Simulation summary

a-InGaZnO4, Zn atom (bonded to 4 O; 3.31 Å from the defect) at an O vacancy with one H 4.0 Å away (charge -1; as H on metal; the missing O was bonded to 1 In, 1 Ga and 1 Zn; the metals nearest to the vacant site are Ga at 1.4 Å, In at 1.7 Å, Zn at 2.2 Å, Zn at 3.3 Å and In at 3.5 Å) by r2SCAN (remark: such values missed their lab check; a learned potential made the glass; metals trap two of the electrons, and in HSE06 such forms are almost never as stable as charge +1) => quadrupole coupling C_Q of ⁶⁷Zn 17.1 MHz, field-gradient asymmetry η 0.23
gaseous AlCl3(SMe2), name: trichloro(dimethyl sulfide)aluminium by G0W0@ωB97X-D3(BJ)//ωB97X-D3(BJ) (remark: not checked against measurements) => binding energy of occupied level 2 (counted from the highest, with levels of like energy grouped) 11.1 eV, binding energy of occupied level 3 (counted from the highest, with levels of like energy grouped) 11.5 eV, binding energy of occupied level 4 (counted from the highest, with levels of like energy grouped) 11.8 eV, binding energy of occupied level 5 (counted from the highest, with levels of like energy grouped) 12.1 eV, binding energy of occupied level 6 (counted from the highest, with levels of like energy grouped) 13.0 eV, binding energy of occupied level 7 (counted from the highest, with levels of like energy grouped) 13.5 eV
wurtzite gallium mononitride, vacancy–silicon defect pair (V_Ga–Si_Ga), charge 0, C1 symmetry, atom: the defect's Si, with 4 N as neighbours by r2SCAN (remark: the ground state's spin is unsure) => single-atom (Einstein) wavenumber (stiffest axis, with all other atoms held) 609 cm-1, single-atom (Einstein) wavenumber (middle axis, with all other atoms held) 517 cm-1, single-atom (Einstein) wavenumber (softest axis, with all other atoms held) 504 cm-1
NH2/H-terminated AlN(10-10) (one NH2 on each top-layer Al, one H on each top-layer N), Ta atom (in H7N3Ta; bonded to 3 N, and to 2 N of the surface) of the adsorbed product of the step N-H* + N-Ta(NH2)4* → (N)2Ta(NH2)3* + NH3 (earlier: TaCl5 binds at N-H and loses Cl as HCl, then NH3 replaces the grafted group's Cl with NH2, releasing HCl (four times)), adsorbate coverage of 1.08 per nm² by r2SCAN ΔSCF on r2SCAN+rVV10 geometries (remark: its lab check passed, but had no case like this; one NH2 had gained or lost an atom beforehand, which the equation doesn't show; its calibration, in a metal, may not carry over; the product may have lower forms; less sure for a transition metal in a compound) => core-level Ta 4f7/2 binding energy (from the vacuum level of the adsorbate-free surface, calibrated to one measured line) 28.42 eV
m-zirconium(IV) oxide, tantalum–chlorine defect pair (Ta_Zr–Cl_O), charge +1, spin 1/2, on the O site with 3 Zr at a mean 2.09 Å, about C1 symmetry, nucleus: Zr with 7 O at 2.05 to 2.26 Å, 3.49 Å from the atom with the most spin by PBEsol on HSE06 geometries (remark: hardly checked against measurements for such a metal; the isotropic part lacks core polarization) => axial ⁹¹Zr hyperfine coupling b (A∥ = a + 2b) 0.57 MHz
amorphous In-Zn oxide (In:Zn = 2:1), In atom (bonded to 6 O at 2.17 to 2.42 Å), defect-free, quenched sample 6 by LAK on r2SCAN geometries (remark: such values missed their lab check, which had only other elements; a learned potential made the glass) => quadrupole coupling C_Q of ¹¹⁵In 218 MHz
zircon-type ZrSiO4, nitrogen substitutional on oxygen (N_O), charge +2, spin 1/2, about C1 symmetry, nucleus: Zr with 8 O at 2.04 to 2.53 Å, 3.43 Å from the atom with the most spin by r2SCAN on HSE06 geometries (remark: a lower, rearranged state exists; the isotropic part lacks core polarization; in a test radical the isotropic part was over 25% off the all-electron value) => axial ⁹¹Zr hyperfine coupling b (A∥ = a + 2b) -1.19 MHz
GaP (F-43m), Si on P's site at the P core of the 30° Shockley partial, Burgers vector 1/6⟨112⟩, line along ⟨110⟩, glide plane (111), core structure: glide set, with its core atoms paired along the line, one defect per 15.4 Å of line by r2SCAN (remark: this method missed its lab check in Si; includes the potential of a charged line, which depends on the cell) => binding energy to the dislocation (positive if they attract, charge -1) 0.83 eV
reaction Si(CH3)2(N(CH3)2)* → Si(CH3)(N(CH3)2)* + CH3* on W(110) by harmonic transition-state theory on r2SCAN+rVV10//rev-vdW-DF2 (remark: the same calculation in rev-vdW-DF2 missed its lab check on barriers) => log10 of the forward rate constant in s⁻¹ (200 °C) 7.2, log10 of the forward rate constant in s⁻¹ (300 °C) 8.3, log10 of the forward rate constant in s⁻¹ (400 °C) 9.0, log10 of the backward rate constant in s⁻¹ (300 °C, per site at unit coverages) 1.2
β-phase Si3N4 (0001) surface with areal densities of 6.0 OH/nm² and 6.0 NH/nm², band of the rock of CH3 bonded to Si (mixed with the antisymmetric Si-C stretch of CH3 bonded to Si; the 2nd highest in wavenumber of 3 such; 2 modes per cell) at the reacting site after the step O-H* + SiMe3(NMe2) → O-SiMe3* + HNMe2, computational cell 1.5 nm² in area by rev-vdW-DF2 (remark: such values missed their lab check in r2SCAN+rVV10; the product may have lower forms) => harmonic wavenumber (intensity-weighted mean) 750 cm-1
one F atom replacing one O atom in amorphous In-Ga-Zn oxide (In:Ga:Zn atomic ratio 1:2:1), O site with Ga–O = 1.84 Å, Zn–O = 1.92 Å and In–O = 2.10 Å before defect formation by r2SCAN (remark: a learned potential made the glass; not checked against measurements; one site in one model; one of its charges may have a lower form; in a larger cell the conduction band may take its electrons; includes a lasting rearrangement of the glass) => transition level below conduction band (+1/-1) -0.78 eV
first intermediate in the aqueous cleavage of the Si-O bond of Si-OH at a corner of the cage Si4O6, whose other corners bear H (a cluster model of SiO2) by OH⁻, 3 further explicit waters, etchant at 1 mol/L, associative path; at this point: adduct by B3LYP-D4/C-PCM => Si-O distance (bond to the leaving group) 1.735 Å
monoclinic P21/c HfO2 with 3.12% anion-site N doping and 1.56% of O sites vacant for charge compensation, Hf32O61N2 supercell in its lowest-energy orientation, clamped to the +2% biaxially strained (111) plane of the polar phase by r2SCAN+rVV10 => mean bond length of N 2.110 Å
HfO2:(Y,V) in the polar Pca2₁ phase, on 9.38% and 9.38% of cation sites respectively, zero stress, one Hf26Y3V3O64 SQS supercell, best unconstrained minimum-energy path found for switching 32 f.u. by HSE06 on r2SCAN+rVV10 geometries => calculated band gap (at the transition state) 3.5 eV
theta-aluminum(III) oxide (C2/m), hydrogen–vacancy defect pair (H_i–V_O), charge 0, spin 1/2, on the O site with 3 Al at a mean 1.79 Å, about Cs symmetry, nucleus: Al with 1 H at 1.72 Å and 5 O at 1.85 to 2.01 Å, 3.37 Å from the atom with the most spin by DD-PBE0 on HSE06 geometries (remark: this charge is never the stable one; the sign means little, as η is near 1) => quadrupole coupling eQVzz/h of ²⁷Al 4.70 MHz
layered hexagonal AlN co-doped with 8.33 cat% Ca and 8.33 cat% Zr, held flat, epitaxial constraint: wurtzite-phase (0001), biaxial strain +1%, single quasirandom configuration, Al40Ca4Zr4N48 by PBEsol (remark: not checked against measurements) => energy relative to the wurtzite film 255.8 meV per formula unit
shorted thin-film capacitor of wurtzite-structured Al0.67Sc0.33N(0001) with Ti-terminated TiN(111) as top and bottom electrodes, 8 cation planes thick, ordered alloy with zigzag chains of the rarer cation, rock-salt TiN strained to fit the film, single domain, with Ga in place of all the outermost cations at its top interface, polarized away from the top interface by r2SCAN+rVV10 (remark: not checked against measurements; the electrode is strained by up to 5.6%; an interface reacted) => out-of-plane strain in the film's middle (relative to the bulk at the same in-plane lattice) 1.6 %
Mo((CH3)3CN)2Cl2* → Mo((CH3)3CN)Cl2* + (CH3)3CN* over Mo(110) at 11.4 preadsorbed Si per nm², slab area 1.75 × 10⁻¹⁴ cm² per cell by harmonic transition-state theory on RPBE//rev-vdW-DF2 (remark: the surface itself rearranges; an adsorbed state may be short-lived; the barrier may be too high, as the path starts above the reactants' lowest state; may be too fast, as any rise to the separated fragments isn't counted; the reactant is unbound in this method, so this means little) => log10 of the forward rate constant in s⁻¹ (200 °C) 2.7, log10 of the forward rate constant in s⁻¹ (300 °C) 4.5, log10 of the forward rate constant in s⁻¹ (400 °C) 5.7
Ge/Sn co-substituted ZrO2 (monoclinic, P21/c) with cation fractions of 6.25% and 6.25%, respectively, zero stress, one Zr28Ge2Sn2O64 special quasirandom structure (SQS) by r2SCAN+rVV10 (remark: not checked against measurements) => Hill bulk modulus 204 GPa, Hill shear modulus 83 GPa
Rh (elemental rhodium) (Fm-3m), vacancy-mediated osmium diffusion, substituting for Rh, as a complex with a vacant Rh site by RPBE on r2SCAN geometries => magnetic moment of Os (at the transition state) 0.41 μB
reaction Ni(CH2CHCH2)(Cp)* → Ni(Cp)* + CH2CHCH2* on Ni/Si-terminated NiSi(111) precovered with 7.8 Ni per nm², slab area 1.16 × 10⁻¹⁴ cm² per cell by harmonic transition-state theory on optB88-vdW//rev-vdW-DF2 (remark: the same calculation in rev-vdW-DF2 missed its lab check on clean surfaces' barriers; an adsorbed state may be short-lived; the barrier may be far too high, as the top wasn't joined to the reactant; a lower path, on which other bonds change too, may exist; no saddle, as the path falls straight to the products; may be too fast, as any rise to the separated fragments isn't counted) => log10 of the forward rate constant in s⁻¹ (200 °C) 10.7, log10 of the forward rate constant in s⁻¹ (300 °C) 11.0, log10 of the forward rate constant in s⁻¹ (400 °C) 11.3
the reaction RuF5* + Al* → RuF4* + AlF* on Al-terminated RuAl(100) precovered with 14.9 Al per nm², 1.07 nm² cell by rev-vdW-DF2 (remark: the surface itself rearranges; the layer is metastable; the barrier may be too low, as DFT didn't follow the whole path; further bonds break past the saddle) => Ru-F distance in the transition state (breaking bond) 2.19 Å, F-Al distance in the transition state (forming bond) 2.96 Å, magnitude of the transition state's imaginary frequency (rigid slab) 225 cm-1, net Bader charge on the adsorbate in the transition state -3.61 e, zero-point correction to the forward barrier -0.04 eV
planar-constrained hexagonal h-GaN with 8.33% of the cations replaced by Fe, zero stress, one Ga44Fe4N48 special quasirandom structure (SQS) by LDA (remark: not checked against measurements) => energy relative to the wurtzite phase 439.5 meV per formula unit
the aqueous cleavage of the Si-O bond of Si(C2H5)(CH3)2-OSiH3 (a cluster model of a silylated oxide or low-k film) by F⁻, 3 further explicit waters, etchant at 1 mol/L, associative path by PBE0-D3(BJ)/SMD//B3LYP-D4 (remark: this method missed its lab check; the change with temperature is unreliable) => log10 of the Eyring rate per bond in s⁻¹ (80 °C, 1 mol/L of etchant) -3.5
cubic BAs (F-43m), interstitial Mo, neutral, 1e20 defects/cm³, 300 K, relaxation-time approximation by r2SCAN + T-matrix and Boltzmann transport (remark: this method missed its lab check) => phonon frequency (below which 50% of the heat is carried) 1.3 THz, phonon mean free path (below which 50% of the heat is carried) 1700 nm
4H-SiC(0001) slab with one OH adsorbed on every first-layer Si atom, band of the Si-O stretch of O bonded to Hf and Si (one mode per cell) at the reacting site after the step O-H* + Hf(NMe2)4 → O-Hf(NMe2)3* + HNMe2, computational cell 1.0 nm² in area by rev-vdW-DF2 (remark: not checked against measurements; an idealized termination; the product may have lower forms) => infrared intensity (per cell, field normal to the surface) 35 km/mol
hydroxylated α-cristobalite SiO2(101) (single silanols, 4.9 OH/nm²), band of the O-H stretch of hydrogen-bonded OH bonded to La and Si (one mode per cell) at the reacting site after the step La-O-H* + HfCl4 → La-O-HfCl3* + HCl (earlier: LaCp3 binds at O-H and loses Cp as CpH, then H2O replaces the grafted group's Cp with OH, releasing CpH (twice)), computational cell 1.6 nm² in area by r2SCAN+rVV10 (remark: such values missed their lab check in r2SCAN+rVV10; the product may have lower forms) => harmonic wavenumber 3111 cm-1, harmonic wavenumber with D in place of H 2277 cm-1
beta-gallium sesquioxide, hafnium–iron defect pair (Hf_Ga–Fe_Ga), charge +1, spin 5/2, on the Ga site with 6 O at a mean 2.00 Å and the Ga site with 6 O at a mean 2.00 Å, about C1 symmetry, nucleus: Fe with 6 O at 1.92 to 2.18 Å, part of the defect and with the most spin by PBEsol on HSE06 geometries => net spin on the atom (in its Voronoi cell) 4.048 electrons
CoH(PF3)4···H pre-reaction complex for gas-phase abstraction leading to Co(PF3)4 + H2, calculated as a doublet by PBE0-D3(BJ)//ωB97X-D3(BJ) (ωB97X-V for some structures) (remark: not checked against measurements) => enthalpy at 298 K relative to the separated reactants -70.7 kJ/mol
tetragonal (P42/nmc) HfO2 with Y on 6.25% of the cation sites and V on 6.25% of the cation sites, stress-free, one quasi-random Hf28Y2V2O64 cell by r2SCAN (remark: the same calculation in r2SCAN+rVV10 missed its lab check; the tetragonal cell is distorted, and is tetragonal only on average; linear only in small fields) => mean static permittivity (at fixed strain) 37.9, lowest principal static permittivity (at fixed strain) 21.4, middle principal static permittivity (at fixed strain) 42.3, highest principal static permittivity (at fixed strain) 50.0
amorphous In-Ga-Zn oxide (In:Ga:Zn = 5:1:3), O atom (bonded to 2 In, 1 Ga and 1 Zn; to 1 In, 1 Ga and 1 Zn without the defect; 3.07 Å from the defect) at an O vacancy (charge +2; the missing O was bonded to 2 In and 2 Zn; nearest metals Zn at 1.8 Å, Zn at 2.0 Å, In at 2.4 Å, In at 2.4 Å and Ga at 3.1 Å) by LAK on r2SCAN geometries (remark: such values missed their lab check; a learned potential made the glass; includes a lasting rearrangement of the glass) => quadrupole coupling C_Q of ¹⁷O 3.00 MHz
H2* splitting into 2 H* on Ru(10-15) precovered with 2.4 Me-amd per nm², 1.69 nm² cell, Me-amd: N,N'-dimethylacetamidinate by harmonic transition-state theory on optB88-vdW//rev-vdW-DF2 (remark: the same calculation in rev-vdW-DF2 missed its lab check on clean surfaces' barriers; any barrier to entering the layer is left out) => log10 of the reaction probability per collision from the gas (300 °C, if the layer doesn't block it) -1.8